{"formula": "MgZnO2", "sg": "Pmc21", "case": "Fe on Zn's site, an ordered alloy", "xc": "DD-RSH-CAM", "distance from the Fe atom to its nearest neighbour, O (charge +3) [Å]": 1.89, "displacement of the Fe atom from the lattice site (charge +3) [Å]": 0.01, "distance from the Fe atom to its nearest neighbour, O (charge +1) [Å]": 1.88, "displacement of the Fe atom from the lattice site (charge +1) [Å]": 0.00, "distance from the Fe atom to its nearest neighbour, O (charge 0) [Å]": 2.01, "displacement of the Fe atom from the lattice site (charge 0) [Å]": 0.04}
{"formula": "ferroelectric NbLiO3", "sg": "R3c, no. 161", "case": "Fe substituting for Nb", "xc": "HSE06 hybrid DFT", "remark": "this charge state isn't settled", "distance from the Fe atom to its nearest neighbour, O (charge +6) [Å]": 1.69, "displacement of the Fe atom from the lattice site (charge +6) [Å]": 0.89, "distance from the Fe atom to its nearest neighbour, O (charge +4) [Å]": 1.83, "displacement of the Fe atom from the lattice site (charge +4) [Å]": 0.69, "distance from the Fe atom to its nearest neighbour, O (charge 0) [Å]": 1.74, "displacement of the Fe atom from the lattice site (charge 0) [Å]": 0.02}